Calculated properties

1. TiSi2 [Fddd], He migration by the interstitial mechanism, with a the shortest axis and c the longest, in the fastest direction, along [001]: r2SCAN + harmonic transition-state theory (remark: not checked against measurements; most of the impurity would be trapped at vacancies, so a measured diffusivity would be lower) base-10 logarithm of the diffusivity D (m²/s) at 100 °C -9.7, base-10 logarithm of the diffusivity D (m²/s) at 400 °C -8.2, base-10 logarithm of the diffusivity D (m²/s) at 800 °C -7.5, apparent activation energy of the diffusion coefficient at 400 °C 0.25 eV, common logarithm of the diffusion frequency factor D₀ in m²/s at 400 °C -6.3
2. titanium aluminide (TiAl) [#123], interstitial nitrogen diffusion, [001] direction, where diffusivity is lowest: r2SCAN+rVV10 + harmonic transition-state theory on rescaled r2SCAN geometries and vibrations (remark: not checked against measurements; run without spin, though r2SCAN would give the crystal moments; reaching this path from the most stable site may cost more) base-10 logarithm of the diffusivity D (m²/s) at 100 °C -39.2, base-10 logarithm of the diffusivity D (m²/s) at 400 °C -24.2, base-10 logarithm of the diffusivity D (m²/s) at 800 °C -17.3, apparent activation energy of the diffusion coefficient at 400 °C 2.50 eV, common logarithm of the diffusion frequency factor D₀ in m²/s at 400 °C -5.5
3. CuAl2 [I4/mcm], Ar migration by the interstitial mechanism, in the fastest direction, along [001]: RPBE + harmonic transition-state theory on rescaled r2SCAN geometries and vibrations (remark: not checked against measurements; the small cell strains the interstitial, raising its energy; the small cell strains the saddle, raising its energy; one saddle of the network is mostly a move of host atoms, with an assumed prefactor; most of the impurity would be trapped at vacancies, so a measured diffusivity would be lower) base-10 logarithm of the diffusivity D (m²/s) at 100 °C -9.5, base-10 logarithm of the diffusivity D (m²/s) at 400 °C -8.5, base-10 logarithm of the diffusivity D (m²/s) at 800 °C -8.0, apparent activation energy of the diffusion coefficient at 400 °C 0.18 eV, common logarithm of the diffusion frequency factor D₀ in m²/s at 400 °C -7.1
4. copper (Cu) [#225], interstitial hydrogen diffusion, ignoring quantum-mechanical tunneling: r2SCAN+rVV10 + harmonic transition-state theory on rescaled r2SCAN geometries and vibrations (remark: the same calculation in r2SCAN missed its lab check on activation energies) base-10 logarithm of the diffusivity D (m²/s) at 100 °C -12.2, base-10 logarithm of the diffusivity D (m²/s) at 400 °C -9.5, base-10 logarithm of the diffusivity D (m²/s) at 800 °C -8.3, apparent activation energy of the diffusion coefficient at 400 °C 0.44 eV, common logarithm of the diffusion frequency factor D₀ in m²/s at 400 °C -6.2
5. titanium trialuminide (TiAl3) [#139], interstitial hydrogen diffusion, over-barrier hopping only, D_min direction [001]: PBEsol + harmonic transition-state theory on rescaled r2SCAN geometries and vibrations (remark: not checked against measurements) base-10 logarithm of the diffusivity D (m²/s) at 100 °C -18.2, base-10 logarithm of the diffusivity D (m²/s) at 400 °C -12.4, base-10 logarithm of the diffusivity D (m²/s) at 800 °C -9.8, apparent activation energy of the diffusion coefficient at 400 °C 0.96 eV, common logarithm of the diffusion frequency factor D₀ in m²/s at 400 °C -5.2
6. titanium mononitride (TiN) [#225], interstitial oxygen diffusion: PBEsol + harmonic transition-state theory on rescaled r2SCAN geometries and vibrations (remark: not checked against measurements; most of the impurity would be trapped at vacancies, so a measured diffusivity would be lower) base-10 logarithm of the diffusivity D (m²/s) at 100 °C -21.3, base-10 logarithm of the diffusivity D (m²/s) at 400 °C -14.6, base-10 logarithm of the diffusivity D (m²/s) at 800 °C -11.4, apparent activation energy of the diffusion coefficient at 400 °C 1.13 eV, common logarithm of the diffusion frequency factor D₀ in m²/s at 400 °C -6.1
7. titanium (Ti) [#194], interstitial hydrogen diffusion, quantum tunneling not included, direction of highest diffusivity, approximately isotropic: r2SCAN + harmonic transition-state theory (remark: this method missed its lab check on activation energies) base-10 logarithm of the diffusivity D (m²/s) at 100 °C -14.0, base-10 logarithm of the diffusivity D (m²/s) at 400 °C -10.4, base-10 logarithm of the diffusivity D (m²/s) at 800 °C -8.8, apparent activation energy of the diffusion coefficient at 400 °C 0.58 eV, common logarithm of the diffusion frequency factor D₀ in m²/s at 400 °C -6.1
8. tungsten (W) [#229], interstitial helium diffusion: PBEsol + harmonic transition-state theory on rescaled r2SCAN geometries and vibrations (remark: not checked against measurements; rough, as the barrier is comparable to kT; most of the impurity would be trapped at vacancies, so a measured diffusivity would be lower) base-10 logarithm of the diffusivity D (m²/s) at 100 °C -8.1, base-10 logarithm of the diffusivity D (m²/s) at 400 °C -7.7, base-10 logarithm of the diffusivity D (m²/s) at 800 °C -7.5, apparent activation energy of the diffusion coefficient at 400 °C 0.07 eV, common logarithm of the diffusion frequency factor D₀ in m²/s at 400 °C -7.2
9. ruthenium metal (Ru) [#194], interstitial phosphorus diffusion, direction of minimum diffusivity, lying in the (001) plane: r2SCAN + harmonic transition-state theory (remark: not checked against measurements; the small cell strains the interstitial, raising its energy; the small cell strains the saddle, raising its energy; most of the impurity would be trapped at vacancies, so a measured diffusivity would be lower) base-10 logarithm of the diffusivity D (m²/s) at 100 °C -19.8, base-10 logarithm of the diffusivity D (m²/s) at 400 °C -13.7, base-10 logarithm of the diffusivity D (m²/s) at 800 °C -10.8, apparent activation energy of the diffusion coefficient at 400 °C 1.01 eV, common logarithm of the diffusion frequency factor D₀ in m²/s at 400 °C -6.1
10. an extra N atom in amorphous WN, mean over cells, no tunneling: RPBE + harmonic transition-state theory on rescaled r2SCAN geometries and vibrations (remark: not checked against measurements; a cell of the glass isn't fully settled; a saddle's energy may be too low, if the glass itself settled; one hop may have a higher saddle; leaves out a cell with no converged saddle; exchange with the host's own atoms wasn't searched, and may be easier; for H in metallic glasses such barriers are mostly above the measured ones; a learned potential made the glass; may be off by several orders of magnitude) decimal logarithm of diffusivity D in m²·s⁻¹ at T = 25 °C -49.2, decimal logarithm of diffusivity D in m²·s⁻¹ at T = 100 °C -40.6, decimal logarithm of diffusivity D in m²·s⁻¹ at T = 400 °C -25.4
11. dititanium nitride (Ti2N) [#136], interstitial fluorine diffusion, along the [001] axis of maximum diffusivity: PBEsol + harmonic transition-state theory on rescaled r2SCAN geometries and vibrations (remark: not checked against measurements) base-10 logarithm of the diffusivity D (m²/s) at 100 °C -9.2, base-10 logarithm of the diffusivity D (m²/s) at 400 °C -8.3, base-10 logarithm of the diffusivity D (m²/s) at 800 °C -7.9, apparent activation energy of the diffusion coefficient at 400 °C 0.15 eV, common logarithm of the diffusion frequency factor D₀ in m²/s at 400 °C -7.2
12. MoC [P-6m2], H migration by the interstitial mechanism, no tunneling, in the slowest direction, within the (001) plane: r2SCAN + harmonic transition-state theory (remark: not checked against measurements; the barrier along one axis is at rougher settings; one hop wasn't confirmed by a DFT saddle, so a barrier may be higher) base-10 logarithm of the diffusivity D (m²/s) at 100 °C -22.1, base-10 logarithm of the diffusivity D (m²/s) at 400 °C -14.9, base-10 logarithm of the diffusivity D (m²/s) at 800 °C -11.5, apparent activation energy of the diffusion coefficient at 400 °C 1.20 eV, common logarithm of the diffusion frequency factor D₀ in m²/s at 400 °C -5.8